Simulation summary

K3UBr6 in P21/c | r2SCAN+U | other spins edge below the valence band top 2.55 eV | other spins edge above the conduction band bottom 0.11 eV
tetragonal Sc2ZrInB in P4/mmm | r2SCAN | plasma frequency 1.62 eV | rms Fermi velocity 2.91 ×10⁵ m/s | resistivity times mean free path 56.4 ×10⁻¹⁶ Ω m² | lowest plasma frequency 1.28 eV | highest plasma frequency 2.15 eV | resistivity times mean free path along best axis 33.6 ×10⁻¹⁶ Ω m²
SrPdGa in Pnma | r2SCAN | field gradient Vzz (Sr) 1.94 ×10²¹ V/m² | field gradient's asymmetry (Sr) 0.17 | quadrupole coupling size (Sr) 14.3 MHz | highest NQR line (Sr) 2.37 MHz | field gradient Vzz (Pd) 4.97 ×10²¹ V/m² | field gradient's asymmetry (Pd) 0.19
orthorhombic Sc4ZnS2 in Cmcm | r2SCAN | mean Bader charge (Sc) 1.38 e | mean Bader charge (Zn) -2.07 e | mean Bader charge (S) -1.73 e
Co2P-type MnFeP | r2SCAN | electrons per atom (filled shells, Mn 3d) 5.7 | band centre from the Fermi level (filled shells, Mn 3d) -2.73 eV | electrons per atom (filled shells, Fe 3d) 7.1 | band centre from the Fermi level (filled shells, Fe 3d) -1.99 eV | electrons per atom (filled shells, P 3p) 3.8 | band centre from the Fermi level (filled shells, P 3p) -5.45 eV
monoclinic SmMo2SbO9 in C2/c | r2SCAN | elastic constant (C44) 33.2 GPa | elastic constant (C55) 25.8 GPa | elastic constant (C66) 27.8 GPa | elastic constant (C15) -4.8 GPa | elastic constant (C25) -0.6 GPa | elastic constant (C35) -3.4 GPa
tetragonal MgGaAlSe4 in I-4 | r2SCAN+rVV10 shifted to the HSE06 gap | onset of direct absorption at 1 per μm 3.29 eV | calculated onset above band gap 0.03 eV | onset of direct absorption at 10 per μm 3.87 eV | direct absorption at 589 nm 0.00 per μm | efficiency of an ideal solar cell 0.5 μm thick by direct absorption 2.3 %
hexagonal ScTe in P6_3/mmc | r2SCAN | plasma frequency 2.26 eV | rms Fermi velocity 2.82 ×10⁵ m/s | resistivity times mean free path 31.0 ×10⁻¹⁶ Ω m² | lowest plasma frequency 1.73 eV | highest plasma frequency 2.49 eV | resistivity times mean free path along best axis 27.3 ×10⁻¹⁶ Ω m²
HfNiGe in Pnma | r2SCAN | formation energy -0.77 eV/atom
monoclinic Li3IBr2 in Cc | r2SCAN+rVV10 | hole mass (at 6° from c) 1.1 m_e | hole mass (at 6° from the normal to the bc plane) 11 m_e | hole mass (along b) 47 m_e
tetragonal Y2Pt3AgSn4 in P-4m2 | r2SCAN | absorption of a small sphere in water (400 to 700 nm) 19 μm²/μm³ | absorption of a small sphere in water (700 to 1350 nm) 7.9 μm²/μm³
monoclinic Ag3Au6Al in P2_1/m | r2SCAN | plasma frequency 6.59 eV | rms Fermi velocity 10.3 ×10⁵ m/s | resistivity times mean free path 12.2 ×10⁻¹⁶ Ω m² | lowest plasma frequency 6.09 eV | highest plasma frequency 7.05 eV | resistivity times mean free path along best axis 10.6 ×10⁻¹⁶ Ω m²
PdSn2Cl6 in P21/c | r2SCAN+rVV10 | calculated least direct gap 1.62 eV | calculated band gap with spin-orbit coupling 1.53 eV
CoNiIr in Imm2 | r2SCAN | elastic constant (C44) 147 GPa | elastic constant (C55) 41.0 GPa | elastic constant (C66) 156 GPa
hexagonal LaPtSb in P6_3mc | r2SCAN+rVV10 | interband ε2 (0.5 eV) 13 | interband ε2 (0.75 eV) 6.0 | interband ε2 (1 eV) 4.8 | interband ε2 (1.25 eV) 36 | interband ε2 (1.5 eV) 30 | interband ε2 (2 eV) 17
tetragonal Y3PdGa12 in P4/mmm | r2SCAN | states at the Fermi level per eV per atom of its element (Y 4d) 0.44 | states at the Fermi level per eV per atom of its element (Pd 4d) 0.27 | states at the Fermi level per eV per atom of its element (Ga 4s) 0.081 | states at the Fermi level per eV per atom of its element (Ga 4p) 0.24